First-principles data

When Al3In5O12 (Imm2) is calculated with SevenNet-0 (machine-learned potential) (remark: doubtful: the cell and its end members may not have kept one structure), the energy relative to the composition-weighted average of Al2O3 and In2O3 in their P63/mmc forms is 132.1 meV atom⁻¹.